a single adatom of Ru on Cu(111) with one quarter of its top-layer sites taken by Mo was studied in r2SCAN+rVV10 (remark: this method missed its lab check on metal adatoms; the adatom is metastable, as it's lower once it enters or rearranges the surface; the added element's arrangement is assumed), where its Ead, free-atom reference (negative for exothermic adsorption) equals -4.970 eV.
Within scalar-relativistic r2SCAN, the isolated neutral B–Rh diatomic system (sign convention: + for a positive Rh end, state: lowest found) is found to have a dipole moment at a separation of 0.125 Å of 0.00 D, a dipole moment at a separation of 0.15 Å of -0.02 D, a dipole moment at a separation of 0.2 Å of 0.09 D, a dipole moment at a separation of 0.25 Å of -0.85 D, a dipole moment at a separation of 0.3 Å of -0.79 D and a dipole moment at a separation of 0.35 Å of -1.53 D.
the isolated neutral He–Si diatomic system (lowest-energy spin-unrestricted solution found) was studied in scalar-relativistic r2SCAN, where its number of excess majority-spin electrons at a distance of 0.6 Å equals 2, its number of excess majority-spin electrons at a distance of 0.7 Å equals 2, its number of excess majority-spin electrons at a distance of 0.8 Å equals 2, its number of excess majority-spin electrons at a distance of 0.9 Å equals 2, its number of excess majority-spin electrons at a distance of 1 Å equals 2 and its number of excess majority-spin electrons at a distance of 1.1 Å equals 2.
Within scalar-relativistic r2SCAN, an isolated pair of neutral Be and Nb atoms (lowest electronic state found, relative to the separate atoms) (remark: not checked against measurements) is found to have an interatomic potential at 1.4 Å of 6.105 eV, an interatomic potential at 1.5 Å of 4.068 eV, an interatomic potential at 1.6 Å of 2.478 eV, an interatomic potential at 1.8 Å of 0.402 eV, an interatomic potential at 2 Å of -0.692 eV and an interatomic potential at 2.2 Å of -1.082 eV.
Within DFT-r2SCAN, Mg-for-Cu substitution at the (101)[010] symmetric tilt grain boundary in the θ phase CuAl2 (one solute per 0.92 nm² of boundary area) (remark: not checked against measurements; a lower structure of the clean boundary exists) is found to have a Δ(2γ_int) per solute atom in the Rice-Wang model, solute at its most stable site on either fracture surface (negative = embrittling) of -1.23 eV, a change in the Griffith work of interfacial separation due to the solute (most stable site on either fracture surface) of -0.21 J m-2 and a ΔE_seg,surf vs substitutional site in bulk CuAl2, most stable site on either fracture surface, negative if bound of -1.58 eV.
Within DFT-r2SCAN, a substitutional Cu dopant in diamond (C) (N↑ − N↓ equivalent to 2 μB at q = -1 and 1 μB at q = -2) is found to have an offset ΔQ of the potential energy curve minima for charge states -1 and -2 of 0.73 amu^½ Å and a maximum displacement of any atom between the q = -1 and q = -2 geometries of 0.07 Å.
Within PBEsol ΔSCF on r2SCAN+rVV10 geometries, a surface Ti atom (bonded to 6 N; 3.4 Å below the surface's top heavy atom; one of 12 alike) of TiN(111), with a full layer of O in the places of the next N (remark: its lab check passed, but had no case like this; an idealized termination) is found to have a Ti 2p3/2 CLS relative to the substrate component of -0.07 eV.
a free-standing (001) film of 6 cation layers cut from antipolar orthorhombic (Pbca) Hf0.5Zr0.5O2 (indexed on a 10.0 × 5.2 × 5.1 Å cell, Hf and Zr in alternate planes, with 5 H2O taken up on each face per 53 Å² cell) was studied in LDA on r2SCAN+rVV10 geometries (remark: not checked against measurements), where its energy with respect to the bulk monoclinic (P21/c) phase and isolated H2O at 0 K equals -219.4 meV per cation and its E(parent bulk) − E(monoclinic P21/c bulk) equals 27.2 meV per cation.
A C atom (bonded to 3 Si at 1.84 to 1.85 Å; 0.0 Å from the defect's centre; 1.1 Å into the 4H-SiC from the interface at the C face (000-1) of 4H-SiC) at a C dangling bond (backed by three Si) (charge 0; spin moment 1 μB; 1.1 Å into the 4H-SiC from the interface at the C face (000-1) of 4H-SiC) in a stack of Al2O3/4H-SiC(0001) was studied in DFT-HSE06 (remark: one small model of the interface), where its ground-state IAO charge of C equals -0.82 e.
Within HSE06 on r2SCAN geometries, an In atom (with a share of the trapped electrons; neighbours O at 2.16, 2.22, 2.23 and 2.26 Å; nearest metal Zn at 2.95 Å; 2.74 Å from the defect) at interstitial H (charge -1; as a hydroxyl; nearest metals In at 2.6 Å, In at 2.7 Å, In at 2.9 Å, Ga at 3.1 Å and In at 3.3 Å) in low-density a-InGaZnO4 (ρ = 5.53 g/cm³) (remark: such values missed their lab check, which had only other elements; a learned potential made the glass; metals trap two of the electrons, and in HSE06 such forms are almost never as stable as charge +1) is found to have a quadrupole coupling constant C_Q of ¹¹⁵In of 157 MHz and an asymmetry parameter of the nuclear quadrupole interaction of 0.57.
an interstitial O2 molecule in amorphous In-Ga-Zn oxide (In:Ga:Zn = 2:3:1) (adjacent to a void, where the charge 0 state is a triplet O2 molecule with no metal bound to either O) was studied in HSE06 (relaxed in HSE06) (remark: a learned potential made the glass; not checked against measurements, and a related check on crystals missed; one site in one model), where its effective two-electron correlation energy (U_eff) equals -0.07 eV.
The reaction [C6H6N]* + Ti(NMe2)4 → NMe2* + [C6H6N]Ti(NMe2)3 (Ti(NMe2)4 = tetrakis(dimethylamido)titanium) at a full inhibitor layer of aniline (bound by aniline + OH* → C6H6N* + H2O; 2.7 per nm²), less one molecule per cell, on a-TiO2 with a surface OH coverage of 4.1 per nm² (1.46 nm² slab cell, gas phase at 10 Pa) was studied in transition-state theory on optB88-vdW//r2SCAN+rVV10 (remark: not checked against measurements; no saddle was found; one patch of a glass that a learned potential made; the products lie above the transition state; with estimated vibrations), where its log10 of the reaction probability per impingement at T = 250 °C equals -1.4.
Within DFT-r2SCAN, an O vacancy holding one H (charge 0; as H on metal; the missing O was bonded to 1 In and 3 Zn; nearest metals Zn at 1.7 Å, In at 1.9 Å, Zn at 2.1 Å, Zn at 2.6 Å and Zn at 3.5 Å) in amorphous phase of In-Ga-Zn-O with 1:1:2 cation stoichiometry (remark: not checked against measurements; a learned potential made the glass; it may ionize in a larger cell; this form is never the stable one in HSE06) is found to have an rms EPR linewidth ΔB_rms (whole pattern, In, Ga and H hyperfine structure) of 591.4 mT, a root-mean-square width of the entire electron spin resonance spectrum arising from indium, gallium and hydrogen hyperfine interactions (neglecting the nucleus that broadens it most) of 25.3 mT and a spin PR (fraction of the ~160-atom supercell) of 0.041.
Within HSE06 + Boltzmann transport with a constant relaxation time, ZrLa3Sb5 (space group No. 193) (geometry optimized at the r²SCAN level) (remark: the same calculation in r2SCAN missed its lab check on Hall coefficients for a constant mean free path; without dispersion, so weakly bound layers or chains may lie too far apart; may not be converged; so anisotropic that a polycrystal's value can lie far from the mean) is found to have an ordinary low-field Hall coefficient RH for B ∥ a at 295 K (negative for electrons) of 9.62 ×10⁻¹⁰ m³/C, an initial slope dρ_H/dB of the ordinary Hall resistivity at 295 K for B ∥ c (negative if electron-like) of 3.47 ×10⁻¹⁰ m³/C and a direction-averaged ordinary low-field Hall coefficient RH at 295 K (negative for electrons) of 7.57 ×10⁻¹⁰ m³/C.
Ge on the Al site in w-AlN (N↑ − N↓ equivalent to 0 μB at q = +1 and 1 μB at q = 0) was studied in DFT-r2SCAN (remark: one charge is never the lowest (negative U); such values missed their lab check), where its reorganization energy in charge state +1, from the optimized geometry of charge state 0 equals 1.51 eV, its HR factor, q = +1, starting at the q = 0 geometry equals 28, its ħΩ (charge +1, +1/0 configuration coordinate) equals 49 meV, its ħΩ (charge 0, +1/0 configuration coordinate) equals 42 meV and its full width at half maximum of the emission band at 0 K for hole capture at charge 0 equals 0.67 eV.
Pt on the Si site in alpha-quartz SiO2 (space group No. 154) (N↑ − N↓ equivalent to 1 μB at q = +1 and 2 μB at q = 0) was studied in DFT-r2SCAN (remark: the spin is unsure; this method missed its lab check), where its ε(1+/0) − Ev equals 0.84 eV and its Ec − ε(1+/0) equals 5.76 eV.